{"compound": "adsorbate-free Ir (111) facet", "system": "surface Ir atom (bonded to 9 Ir, and to Hf of the adsorbate; 0.1 Å above the adsorbate-free surface's top heavy atom) beside the adsorbed product of the step Hf(NMe2)4 → Hf(NMe2)3* + NMe2*, adsorbate coverage of 0.98 per nm²", "method": "r2SCAN on r2SCAN+rVV10 geometries", "remark": "the product may have lower forms", "Bader charge of Ir (ground state) [e]": -0.42, "Bader charge of Ir (with the core hole, counting its charge) [e]": -0.54}
{"compound": "amorphous W50Si20N30 with one added Ir atom", "system": "optimized from starting points in the largest free-volume pockets, avg. over sites", "method": "r2SCAN", "remark": "a learned potential made the glass", "Bader charge of Ir (at rest) [e]": -1.25, "Bader volume of Ir (at rest) [Å³]": 19.2, "magnetic moment of Ir (at rest) [μB]": 0.0, "distance from Ir to its nearest atom (at rest) [Å]": 2.21}
{"compound": "single Ir atom on freestanding 1H-TaS2 monolayer with an S divacancy formed by removing the top and bottom S atoms of one column", "system": "where the atom settles on the sheet", "method": "rev-vdW-DF2", "Bader charge of Ir [e]": -0.91, "Hirshfeld moment of Ir [μB]": 0.00, "net spin moment [μB]": 0, "shortest Ir-Ta distance [Å]": 2.45}
{"compound": "surface-hydroxylated (0001) α-Al2O3 (areal density of bridging OH = 15.3 nm⁻²)", "system": "Ir atom (in C10H14IrO4; bonded to 3 O, and to 3 O of the surface) of the adsorbed product of the step O-H* + Ir(acac)3 → O-Ir(acac)2* + Hacac, adsorbate coverage of 0.73 per nm²", "method": "r2SCAN on r2SCAN+rVV10 geometries", "remark": "the product may have lower forms", "Bader charge of Ir (ground state) [e]": 1.48, "Bader charge of Ir (with the core hole, counting its charge) [e]": 1.48, "adsorbate's gain of Bader electrons with the core hole (which overstates the charge transfer)": 0.43}
{"compound": "InSe monolayer, free-standing, with one top-side Se point vacancy and one Ir atom", "system": "at its adsorption site for approach from above", "method": "r2SCAN+rVV10", "Bader charge of Ir [e]": -0.61, "Hirshfeld moment of Ir [μB]": 0.90, "net spin moment [μB]": 1, "shortest Ir-In distance [Å]": 2.59}
{"compound": "single Ir atom on freestanding pristine monolayer 1H-MoS2", "system": "where the atom settles on the sheet", "method": "r2SCAN+rVV10", "Bader charge of Ir [e]": 0.20, "Hirshfeld moment of Ir [μB]": 0.57, "net spin moment [μB]": 1, "shortest Ir-S distance [Å]": 2.22, "shortest Ir-Mo distance [Å]": 2.67}
{"compound": "Cu (copper)", "space_group": "Fm-3m, no. 225", "system": "Ir_Cu at the ESF on the (111) plane", "method": "r2SCAN", "Bader charge of Ir (on the site nearest the fault plane) [e]": -0.67, "distance from Ir to its nearest atom (on the site nearest the fault plane) [Å]": 2.556, "Bader charge of Ir (far from the fault) [e]": -0.68, "distance from Ir to its nearest atom (far from the fault) [Å]": 2.558, "relaxation volume (far from the fault) [Å³]": 3.7}
{"compound": "Nb (niobium)", "space_group": "Im-3m, no. 229", "system": "iridium on a niobium site at a coherent twin boundary (CTB) on (112), laterally displaced from the ideal structure", "method": "r2SCAN", "Bader charge of Ir (on the site nearest the fault plane) [e]": -1.93, "distance from Ir to its nearest atom (on the site nearest the fault plane) [Å]": 2.775, "Bader charge of Ir (far from the fault) [e]": -1.96, "distance from Ir to its nearest atom (far from the fault) [Å]": 2.812, "relaxation volume (far from the fault) [Å³]": -5.8}